| Crystal | Case | Method | Remark | TS bond length of the H–N bond that is cleaved [Å] | Lower bound on the imaginary mode frequency at the first-order saddle point [cm⁻¹] |
|---|---|---|---|---|---|
| clean palladium (111) surface | reaction NH3 → NH2* + H* (dissociative adsorption), 1.05 nm² cell | r²SCAN+rVV10 | r2SCAN+rVV10's magnetism here may be an artefact | 1.77 | 786 |